Calculated properties

- monoclinic copper magnesium hafnium oxide Cu2MgHfO4 (P2/m, No. 10): r2SCAN+U formation energy -2.39 eV per atom
- orthorhombic VSiB (Cmcm, No. 63): PBEsol formation energy -0.67 eV per atom
- CoBe8Ga (R-3m): r²SCAN formation energy -0.01 eV per atom
- half-Heusler yttrium platinum antimonide: HSEsol formation energy -1.45 eV per atom
- Pd2MoO4 (C2/c): r²SCAN formation energy -1.31 eV per atom
- Sr3Se8 (P21/c): r2SCAN+rVV10 formation energy -1.21 eV per atom
- tetragonal NaMgMn2GeAs (P4mm, No. 99): r²SCAN formation energy -0.43 eV per atom
- monoclinic CsIn(TeO3)BrCl (P21/c, No. 14): HSE06 formation energy -1.40 eV per atom
- hexagonal erbium indium oxide ErInO3 (P63cm, No. 185): r²SCAN formation energy -2.90 eV per atom
- hexagonal hafnium titanium oxide Hf2TiO3 (P-62m, No. 189): r²SCAN formation energy -2.78 eV per atom
- trigonal intermetallic Fe2Co3Al (P-3m1, No. 164): r²SCAN formation energy -0.34 eV per atom
- orthorhombic Cs4Mg3Br2Cl8 (Cmce, No. 64): r²SCAN formation energy -2.21 eV per atom
- triclinic NaLaSn2(P2S6)2 (P1, No. 1): r²SCAN formation energy -0.77 eV per atom
- trigonal CdGa4ON4 (P3m1, No. 156), spin-unpolarized: r²SCAN formation energy -0.73 eV per atom
- tetragonal CdZnSiS4 (I-4, No. 82): r²SCAN formation energy -0.83 eV per atom
- monoclinic CsRbGa2TaO5(AsO4) (Pm, No. 6): r²SCAN formation energy -2.22 eV per atom